Simulation summary

## Al (aluminum) [Fm-3m, No. 225], decohesion at a (111) layer of indium atoms substituting for aluminum, In coverage 3.63 atoms nm⁻² or 1 per 4 primitive 1×1 cells, no net cell charge, cleavage through a 2.30 Å interlayer gap
r2SCAN+rVV10 on r2SCAN geometries results
remark: not checked against measurements
relaxed W_sep (total for the two surfaces): 1.686 J/m2